Computed values

We ran r2SCAN+rVV10 on the reaction SiH2(g) + CH3* → CH2(SiH3)* (insertion in a surface bond) at a surface Si atom on otherwise H-covered 4H-SiC(0001) (a neighbouring Si bears H, 0.98 nm² cell) and found that its length of the new Si-C bond in the product is 1.88 Å and its length of the new Si-H bond in the product is 1.48 Å.
When the etch step (*O)3SiF + CF2(g) → (*O)2SiF-CF2-*O (CF2 inserting into the Si-O back bond) on OH-functionalized amorphous SiO₂ at 4.1 OH/nm² (at a site with one Si that starts bonded to F at 1.56, O at 1.61, O at 1.62 and O at 1.63 Å, whose 1.61 Å bond breaks, 1.45 nm² cell) is calculated with r2SCAN+rVV10 (remark: one patch of a glass that a learned potential made; one site of one small amorphous model; the surface is metastable, as it has a lower form), the length of the new Si-C bond in the product is 1.89 Å and the length of the new O-C bond in the product is 1.37 Å.
We ran r2SCAN+rVV10 on the reaction C-H* + SiMe3(NMe2) → C-SiMe3* + HNMe2 (ligand exchange on a hydrogen-ended surface) on diamond(111), with one H on each top C atom (0.88 nm² surface cell) and found that its length of the new Si-C bond in the product is 2.06 Å.